formula, space group, method, result
O8S2SnTl, R-3, r²SCAN, Sn 5p orbital occupancy per atom 0.9; normalized first moment of the occupied Sn 5p projected density of states about the VBM -7.80 eV; S 3p orbital occupancy per atom 1.2; normalized first moment of the occupied S 3p projected density of states about the VBM -8.31 eV; O 2p orbital occupancy per atom 4.8; normalized first moment of the occupied O 2p projected density of states about the VBM -5.10 eV
Ge2InY, P4/mmm, r²SCAN, Y 4d orbital occupancy per atom 2.3; occupied Y 4d band centre relative to EF -3.10 eV; In 5s orbital occupancy per atom 1.1; occupied In 5s band centre relative to EF -5.68 eV; In 5p orbital occupancy per atom 1.8; occupied In 5p band centre relative to EF -4.21 eV